Calculated properties

PdPtZn [I4mm, No. 107] by LDA → DOS near EF (about ±0.2 eV) 0.366 states/eV per atom, Fermi-surface average of vF 8.227 10⁵ m/s
Cs2MgSTe2Zn [Cm, No. 8] by PET-OMAD-S (machine-learned potential) → formation energy per atom -0.99 eV per atom
ordered Hf0.5Zr1.5Cu [P4mm, No. 99] by r2SCAN+SOC → formation energy per atom -0.14 eV per atom
Mg2Pd2Sc [C2/m, No. 12], -0.8% uniaxial strain parallel to [001] by GGA-PBEsol → frequency of the lowest Γ-point optical mode (negative values denote imaginary frequencies) 81.99 1/cm
BeMg3S4 [R-3m, No. 166] by r²SCAN → formation energy per atom -1.38 eV per atom
MnP-type vanadium monosulfide, +1.5% shear deformation between [001] and [100] by GGA-PBEsol → mean distance to the closest neighbouring atom 2.304 Å, d_min(S–first shell) 2.291 Å, maximum first-shell S–neighbour separation r_max 2.488 Å
Cu4IrRh [P4/mmm, No. 123] by r²SCAN → electron-phonon resistivity at 300 K 13.6 μΩ cm
ordered Ge0.2Si0.8 [I-4m2, No. 119] by GFN1-xTB (tight binding) (remark: without LO-TO splitting) → ω_max(Γ) 439 1/cm